DFT results

Task: estimate the r2SCAN ΔSCF on r2SCAN+rVV10 geometries result for a Si atom (in Cl2Si; bonded to 2 Cl, and to N of the surface) of the adsorbed product of the step N-SiCl3* + H → N-SiCl2* + HCl (earlier: SiCl4 binds at N-H and loses Cl as HCl) on NH$_2$/NH-terminated β-Si$_3$N$_4$(0001) with 6.0 NH$_2$ nm⁻² and 6.0 NH nm⁻² (adsorption density 0.67 nm⁻²) (remark: its lab check passed, but had no case like this; the product may have lower forms).
Answer: Si 2p3/2 core-level shift excluding final-state screening, relative to the same line of the substrate 1.61 eV

Q: What does r2SCAN ΔSCF on r2SCAN+rVV10 geometries give for a Si atom (bonded to 3 Cl and Si) of intact adsorbed Si2Cl6 on bare Si(100) p(2×2) surface with tilted dimers (adsorption density 0.85 nm⁻²) (remark: its lab check passed, but had no case like this; at best metastable, as a reacted form is lower)?
A: The Si 2p3/2 core-level shift excluding final-state screening, relative to the same line of the substrate is 1.88 eV.